Calculated properties

compound; case; functional; atomic p spin population ρ_p (PAW sphere) [electrons]
sapphire (Al2O3); Ni incorporated on the Al sublattice, charge 0, spin 1/2, about C1 symmetry, nucleus: O with 3 Al at 1.84 to 1.96 Å and 1 Ni at 2.01 Å, 2.01 Å from the atom with the most spin; HSE06; 0.056
wurtzite AlN; W incorporated on the Al sublattice, charge +1, spin 1, about C3v symmetry, nucleus: N with 3 Al at 1.91 Å and 1 W at 2.09 Å, 2.09 Å from the atom with the most spin; HSE06; 0.022